DFT results

formula; space group; method; remark; highest zone-center phonon frequency [cm-1]
GaAl5Sb6; Pmm2; r2SCAN; without LO-TO splitting; 337